silicon-terminated MnP-type NiSi(001) surface after adsorption of one fluorine atom per cell, cleaved so that the top layer lies 0.59 Å above the next layer, (Ni), surface cell of 103 Å²
functional: r2SCAN
remark: the bare face reconstructs in this cell
mean length of the Si–F bonds joining the added atoms to the substrate: 1.60 angstrom

Pnma Rh2Si(010) with one adsorbed F atom per cell, 80 Å² surface cell
functional: r2SCAN
mean length of the Si–F bonds joining the added atoms to the substrate: 1.66 angstrom